DFT results

DFT (r2SCAN) run on monoclinic NiIrRu₂Si₈ in P2/m finished: mean distance between the iridium site and the 8 closest atoms = 2.457 Å